Simulation summary

When SiFI₃(ads) → SiFI₂(ads) + I(ads) on tetragonal MoSi₂(110) (Mo/Si termination) is calculated with rev-vdW-DF2 (remark: not checked against measurements), the energy change of the surface reaction, each species adsorbed on its own is -0.70 eV.
When the dissociation of adsorbed HCOOH into adsorbed CHOH and O on CO-precovered Mo(321) (9.0 CO per nm²) (1.11 nm² cell) is calculated with optB88-vdW//rev-vdW-DF2 (remark: not checked against measurements; the surface itself rearranges; the layer rearranges into a higher form than its reference, and a lower one may exist; the layer has a lower arrangement that the search missed; the search may have missed a lower arrangement of the layer), the energy change of the surface reaction, each species adsorbed on its own is -0.68 eV.